the study of a defect (r²SCAN, along one configuration coordinate) predicts that Li on Zn's site in Zn6VO4(PO4)3 (P1) has a Huang-Rhys factor of the defect of 14.2 and an acceptor-related photoluminescence bandwidth (room temperature) of 0.80 eV.

the study of a defect (r²SCAN, along one configuration coordinate) predicts that N on O's site in WO3 (Pbcm) has a Huang-Rhys factor of the defect of 13.7 and an acceptor-related photoluminescence bandwidth (room temperature) of 0.685 eV.

the study of a defect (r²SCAN, along one configuration coordinate) predicts that a N$_{O}$ center in LTA-type zeolite silicon(IV) oxide has a Huang-Rhys factor of the defect of 12.3 and an acceptor-related photoluminescence bandwidth (room temperature) of 0.838 eV.

the study of a defect (r²SCAN+rVV10, along one configuration coordinate) predicts that an As$_{Se}$ center in NbSeF$_{9}$ (R3, rhombohedral) has a Huang-Rhys factor of the defect of 36.4 and an acceptor-related photoluminescence bandwidth (room temperature) of 0.926 eV.

the study of a defect (r²SCAN, along one configuration coordinate) gives a N$_{O}$ center in Y$_{2}$Ba$_{3}$O$_{6}$ (I4/mmm, tetragonal) a Huang-Rhys factor of the defect of 27.4 and an acceptor-related photoluminescence bandwidth (room temperature) of 0.571 eV.

the study of a defect (r²SCAN, along one configuration coordinate) gives a P$_{S}$ center in stannite-type InZn$_{2}$CuS$_{4}$ a Huang-Rhys factor of the defect of 7.5 and an acceptor-related photoluminescence bandwidth (room temperature) of 0.24 eV.

the study of a defect (r²SCAN+rVV10, along one configuration coordinate) gives K on Sb's site in Sb16Se21S3 (P-1) a Huang-Rhys factor of the defect of 93.7.

the study of a defect (r²SCAN+rVV10, along one configuration coordinate) predicts that an As$_{Se}$ center in silicon(IV) selenide (P2$_{1}$/c, monoclinic) has a Huang-Rhys factor of the defect of 6.3 and an acceptor-related photoluminescence bandwidth (room temperature) of 0.31 eV.

the study of a defect (r²SCAN, along one configuration coordinate) gives N on O's site in Sr12Al14O33 (I-4) a Huang-Rhys factor of the defect of 29.3 and an acceptor-related photoluminescence bandwidth (room temperature) of 0.639 eV.

the study of a defect (r²SCAN, along one configuration coordinate) predicts that Si on P's site in GaAl3P4 (P-43m) has a Huang-Rhys factor of the defect of 6.4 and an acceptor-related photoluminescence bandwidth (room temperature) of 0.31 eV.

the study of a defect (r²SCAN, along one configuration coordinate) gives a Pd$_{Ag}$ center in HgAg$_{2}$GeSeS$_{3}$ (Cm, monoclinic) a Huang-Rhys factor of the defect of 20.1 and an acceptor-related photoluminescence bandwidth (room temperature) of 0.27 eV.

the study of a defect (r²SCAN+rVV10, along one configuration coordinate) predicts that a Tl$_{Pb}$ center in beta-plumbous oxide has a Huang-Rhys factor of the defect of 21.0 and an acceptor-related photoluminescence bandwidth (room temperature) of 0.525 eV.

the study of a defect (r²SCAN, along one configuration coordinate) gives a Na$_{Sr}$ center in Ti$_{3}$Sr$_{4}$O$_{10}$ (I4/mmm, tetragonal) a Huang-Rhys factor of the defect of 21.0 and an acceptor-related photoluminescence bandwidth (room temperature) of 0.652 eV.

the study of a defect (r²SCAN, along one configuration coordinate) predicts that Si on P's site in MgGeP2 (I-42d) has a Huang-Rhys factor of the defect of 6.8 and an acceptor-related photoluminescence bandwidth (room temperature) of 0.27 eV.

the study of a defect (r²SCAN+rVV10, along one configuration coordinate) gives a N$_{O}$ center in C$_{6}$H$_{4}$B$_{2}$O$_{4}$ (Pbca, orthorhombic) a Huang-Rhys factor of the defect of 5.6 and an acceptor-related photoluminescence bandwidth (room temperature) of 0.627 eV.

the study of a defect (r²SCAN+rVV10, along one configuration coordinate) gives a Ge$_{S}$ center in HgAg$_{2}$GeSe$_{2}$S$_{2}$ (C2, monoclinic) a Huang-Rhys factor of the defect of 106.5.